Computed values

1. a free-standing (001) film of 12 cation layers cut from polar orthorhombic (Pca21) ZrO2, polar axis c, with 1 × (OH⁻ added on the positive face and H⁺ added on the negative face) per 27 Å² cell: PBEsol on r2SCAN+rVV10 geometries (remark: not checked against measurements; rough, as the bare film leaves this phase) E_ads per charge pair put on the faces of the bare film by taking up H2O (negative if favourable) -1.081 eV
2. vacuum-separated Hf0.5Zr0.5O2 (112) slab containing 8 cation planes and constructed from the tetragonal structure (space group P42/nmc), Miller indices referred to a 3.6 × 3.6 × 5.2 Å cell, alternating Hf and Zr planes, 3 HF adsorbed per 37 Å² cell on each surface: PBEsol on r2SCAN+rVV10 geometries (remark: not checked against measurements; it may have no barrier to the lower form; rough, as the bare film leaves this phase; only metastable) total-energy change on adsorption per HF added to the pristine slab (negative if stabilizing) -1.791 eV
3. unsupported 8-cation-layer (001) slab cleaved from ferroelectric o-HfO2 (Pca21), polar axis along c, 2 H2O adsorbed on each surface and 1 H⁺ transferred from the positive to the negative surface per 26 Å² cell: r2SCAN on r2SCAN+rVV10 geometries (remark: not checked against measurements; rough, as the bare film leaves this phase) H2O adsorption energy per cell relative to the bare film (negative = favorable) -5.657 eV